LAK ΔSCF on r2SCAN geometries predicts that the metal atom (of those within 4 Å) whose 1s level changes most at interstitial H (charge +1) in amorphous InGaZnO4 (cooled at 270 K/ps) (remark: not checked against measurements; a learned potential made the glass; without the cell's charged background, about 0.2 eV higher per unit of positive charge; some sites include a lasting rearrangement of the glass) has an Eb(Zn 2p, highest of 12 Zn sites) − Eb(Zn 2p, defect-free film mean) of 1.10 eV, an average Zn 2p chemical shift for zinc bonded to 3 O (4 sites, relative to the mean zinc binding energy in the defect-free film) of 0.63 eV and an average Zn 2p chemical shift for zinc bonded to 4 O (7 sites, relative to the mean zinc binding energy in the defect-free film) of 0.26 eV.